compound & symmetry & functional & result \\
\hline
tetragonal LaNi$_2$Zn$_9$ & I4$_1$/amd & r2SCAN meta-GGA & imaginary part of the interband dielectric function at 0.5 eV 107; imaginary part of the interband dielectric function at 0.75 eV 56; imaginary part of the interband dielectric function at 1 eV 40; imaginary part of the interband dielectric function at 1.25 eV 36; imaginary part of the interband dielectric function at 1.5 eV 30; imaginary part of the interband dielectric function at 2 eV 24 \\
monoclinic C$_{10}$H$_{16}$O$_3$ & P2$_1$ & HSE06 hybrid DFT & calculated E$_{gap}$ 5.79 eV \\
hexagonal Ni$_5$Zn & P-62m & r2SCAN meta-GGA & Ni 3d electron count per atom (filled states) 8.9; Ni 3d-band center vs. E$_F$ (occupied states) -2.07 eV; Zn 3d electron count per atom (filled states) 10; Zn 3d-band center vs. E$_F$ (occupied states) -7.37 eV \\
Y3Ir2Ga & P4/mmm & r2SCAN meta-GGA & bandwidth of hyperbolic dispersion 0.00 eV; average interband ε₂ between 800 and 2500 nm 37 \\
Co2Pd & I4/mmm & r2SCAN meta-GGA & lightness in the CIE L*a*b* color space 85; a* coordinate in CIELAB color space 0.00; b* 7; metric chroma C*$_{ab}$ 7 \\
hexagonal Sm$_5$Ru$_{19}$P$_{12}$ & P-62m & r2SCAN meta-GGA & average Bader volume of Sm 16.3 Å^3; average Bader volume of Ru 15.4 Å^3; average Bader volume of P 13.7 Å^3 \\
BaCuGa6 & P4/mmm & r2SCAN meta-GGA & ħω_p 4.91 eV; root mean square (RMS) electron velocity on the Fermi surface 8.47 ×10⁵ m/s; ρ$_{0λ}$ product 18.3 ×10⁻¹⁶ Ω m²; ω$_p$,min 3.60 eV; highest plasma frequency ω$_p$ in any direction 5.45 eV; ρλ product along the best axis 15.3 ×10⁻¹⁶ Ω m² \\
Zr3(AsO4)4(O2)2 & P-1 & r2SCAN meta-GGA & first-neighbor distance r(O–O) 1.20 Å; As–O nearest-neighbor distance 1.66 Å; Zr–O nearest-neighbor distance 2.00 Å \\